Computed values

WTi3C4 (space group P-6m2) by DFT (r2SCAN) -> mean density of states in a window of roughly ±0.2 eV centred on EF 0.802 states/eV per atom
Ru3Co2Al5 (space group P2/m) by DFT (r2SCAN) -> mean density of states in a window of roughly ±0.2 eV centred on EF 0.602 states/eV per atom
Cs2NaZnF6 (space group Fm-3m), at 8 GPa by DFT (LDA) (remark: doubtful: the average over energy may be far from the value at the Fermi level itself, and can even change the other way) -> mean density of states in a window of roughly ±0.2 eV centred on EF 1.040 states/eV per atom
Ta2VB4 (space group Immm) by hybrid DFT (HSE06) -> mean density of states in a window of roughly ±0.2 eV centred on EF 0.274 states/eV per atom